Simulation summary

Within r2SCAN with HSE06 band edges, Ni2Si on a Si(110) substrate, with Zr segregation (remark: this method failed its lab check) is found to have an n-type SBH of 0.42 eV and a p-type SBH of 0.70 eV.
Within r2SCAN+rVV10, a film of hexagonal Hf(10-10) on rhombohedral Ba2BiSbO6(10-11) is found to have a shortest nearest-neighbor distance across the interface of 1.95 Å and a dipole potential step across the interface of 2.54 eV.
crystalline PtRe deposited on a-ZrO2 was studied in DFT-r2SCAN (remark: a learned potential made the glass; this method failed its lab check), where its gate electrode EWF equals 4.582 eV.
Nb3Ge on a ZnSe(110) substrate was studied in DFT-r2SCAN, where its γ_int equals 0.53 J/m^2.
CuPd(110) bonded to bixbyite-type In2O3(110) was studied in r2SCAN+rVV10, where its interfacial separation equals 1.94 Å.
the hexagonal Al5C3N(0001)/tetragonal InGaP2(112) [zincblende (110)] interface was studied in r2SCAN+rVV10 with HSE06 band edges, where its valence band offset E_v(film) − E_v(substrate) equals 0.55 eV and its conduction band offset E_c(film) − E_c(substrate) equals 1.07 eV.
Within r2SCAN+rVV10 with HSE06 band edges, Fd-3m Si(111) on Ibam Ba2ZnAs2(110) is found to have a valence band offset E_v(film) − E_v(substrate) of -0.10 eV and a conduction band offset E_c(film) − E_c(substrate) of -0.10 eV.
Within r2SCAN+rVV10 with HSE06 band edges, the monoclinic Cu2SiSe3(010)/rhombohedral SrCN2(01-12) interface is found to have a valence band offset E_v(film) − E_v(substrate) of 2.63 eV and a conduction band offset E_c(film) − E_c(substrate) of -0.37 eV.
Re3Ir deposited on a-ZrO2 was studied in DFT-r2SCAN (remark: a learned potential made the glass), where its work function of the metal surface exposed by separating the interface equals 4.718 eV and its ideal work of separation with unrelaxed surfaces equals 2.567 J/m^2.
Within r2SCAN+rVV10, a film of cubic NbC(100) on tetragonal CuGaSe2(110) (remark: this method failed a lab check: work of separation) is found to have a separation work of 0.75 J/m^2.
Within r2SCAN+rVV10, a film of trigonal La2O3(0001) on cubic ZrN(100) (remark: this method missed its lab check) is found to have a static ε_zz of the film (z along the normal) of 25.1.
the hexagonal Ru(0001)/rhombohedral PrAlO3(0001) contact was studied in r2SCAN+rVV10 with HSE06 band edges (remark: this method failed a lab check: a barrier's change between two metals on one substrate; 4f levels left out), where its n-type SBH equals 1.70 eV and its p-type SBH equals 3.74 eV.
the InSe(0001) [P63/mmc]/cubic CeO2(111) interface was studied in r2SCAN+rVV10 with HSE06 band edges, where its valence band offset E_v(film) − E_v(substrate) equals 1.23 eV and its conduction band offset E_c(film) − E_c(substrate) equals -1.12 eV.
Within r2SCAN+rVV10, a film of cubic LaRh2(111) on hexagonal BeO(0001)A is found to have a shortest nearest-neighbor distance across the interface of 2.18 Å and a dipole potential step across the interface of 0.48 eV.
Rh in Ru at 900 K was studied in DFT-r2SCAN, where its ΔG_seg (bulk → GB) equals -0.189 eV, its segregation energy at the most favorable site equals -0.240 eV and its solute relaxation volume equals 0.180 Å^3.
P6422 TaSi2(10-10) on I41/amd TbVO4(100) was studied in r2SCAN+rVV10 (remark: this method failed a lab check: work of separation), where its separation work equals 1.57 J/m^2.
Within r2SCAN+rVV10 with HSE06 band edges, F-43m CdS(110) on R-3c AlF3(10-14) is found to have a valence band offset E_v(film) − E_v(substrate) of 5.38 eV and a conduction band offset E_c(film) − E_c(substrate) of -3.26 eV.
P-6m2 WC(11-20) on R-3 CaPtF6(01-12) was studied in r2SCAN+rVV10 (remark: this method failed a lab check: work of separation), where its separation work equals 2.94 J/m^2.
the monoclinic Mg3P2O8(011)/cubic HfO2(110) interface was studied in r2SCAN+rVV10 with HSE06 band edges, where its valence band offset E_v(film) − E_v(substrate) equals -0.78 eV and its conduction band offset E_c(film) − E_c(substrate) equals 1.03 eV.
Au(111) bonded to Nb2O5(111) was studied in r2SCAN+rVV10 (remark: this method failed a lab check: a work of adhesion's change between two substrates), where its ideal work of separation (W_sep) equals 0.49 J/m^2, its work of adhesion (lesser of the work of separation and twice the metal surface energy) equals 0.49 J/m^2 and its θ_c equals 127 °.
Within r2SCAN+rVV10 with HSE06 band edges, the CsCl-type NdZn(100)/tetragonal WO3(001) contact (remark: this method failed a lab check: a barrier's change between two metals on one substrate; 4f levels left out) is found to have an n-type SBH of -1.01 eV and a p-type SBH of 2.67 eV.
Within r2SCAN+rVV10, P63/mmc Zr(10-10) on C2/m CuAl(10-1) is found to have a separation work of 3.59 J/m^2, a shortest nearest-neighbor distance across the interface of 2.60 Å and a work function difference (film minus the substrate) of -0.79 eV.
Within r2SCAN+rVV10, a film of trigonal Sc2C(01-11) on wurtz-stannite AgCd2GaS4(100) is found to have a shortest nearest-neighbor distance across the interface of 1.97 Å and a dipole potential step across the interface of -1.24 eV.
Ir(111) bonded to ZrN(110) was studied in r2SCAN+rVV10, where its interfacial separation equals 2.22 Å.
Within r2SCAN+rVV10, a film of tetragonal InGaP2(112) [zincblende (110)] on cubic InSb(110) is found to have a separation work of 0.71 J/m^2, a shortest nearest-neighbor distance across the interface of 2.56 Å and a dipole potential step across the interface of 0.28 eV.
R-3m RbErO2(10-11) on I-42d CdGeAs2(110) was studied in r2SCAN+rVV10 with HSE06 band edges (remark: 4f levels left out), where its valence band offset E_v(film) − E_v(substrate) equals -3.01 eV and its conduction band offset E_c(film) − E_c(substrate) equals 1.63 eV.
C2/m ZnV2O6(001) on Pna21 ZnSiN2(100) was studied in r2SCAN+rVV10 with HSE06 band edges, where its valence band offset E_v(film) − E_v(substrate) equals -1.02 eV and its conduction band offset E_c(film) − E_c(substrate) equals -2.32 eV.
a film of cubic Mo3Si(100) on Ruddlesden-Popper Ba2ZrS4(001) was studied in r2SCAN+rVV10, where its shortest nearest-neighbor distance across the interface equals 2.56 Å and its dipole potential step across the interface equals 1.76 eV.
an a-Mg0.6Al0.4O1.2 gate dielectric on InGaP2 was studied in r2SCAN with hybrid band edges (remark: a learned potential made the glass; this method failed its lab check), where its ΔE_c (insulator relative to the semiconductor) equals 1.667 eV and its ΔE_v (hole barrier) equals 2.991 eV.
Nb3Si on amorphous Al2O3 was studied in r2SCAN with HSE06 band edges (remark: a learned potential made the glass; doubtful), where its p-type SBH equals 4.395 eV.
Sn(100) on CaZrO3(001) (orthorhombic perovskite structure) was studied in r2SCAN+rVV10, where its interfacial separation equals 2.14 Å.
Within DFT-r2SCAN, an a-Mg0.7Y0.3O1.15 gate dielectric on Si (remark: a learned potential made the glass; this method failed its lab check) is found to have a ρ (insulator) of 3.701 g cm⁻³ and an ε_∞ of the gate dielectric of 3.216.